Computed values

| compound | space group | functional | result |
|---|---|---|---|
| monoclinic PbGe5 | P2_1, monoclinic | RPBE | atomic volume 24.8 A^3/atom |
| tetragonal ZrSn2GeO8 | I-4, tetragonal | MACE-MPA-0+D3(BJ) (machine-learned potential) | ΔH_f -2.25 eV/atom |